compound  space group  theory  remark  mixing energy relative to BaSrTiS4 and BaSrTiSe4 in the P21/m structure [meV per atom]
BaS3SeSrTi  P21  DFT-PBEsol  doubtful: the cell and its end members may not have kept one structure  9.601